First-principles data

* MgTiIrAl in #216, (001)-plane biaxial strain: +2.4%, cell clamped out of plane: DFT (r2SCAN) average nearest-neighbor distance ⟨d_NN⟩ 2.734 angstrom, d_min(Al–first shell) 2.734 angstrom, longest Al bond length in the first coordination shell 2.734 angstrom
* Zr2S3Se in #156, same cell size and shape as Mo2S3Se: rev-vdW-DF2 average nearest-neighbor distance ⟨d_NN⟩ 2.521 angstrom, average of the 6 shortest interatomic distances from the Zr site 2.539 angstrom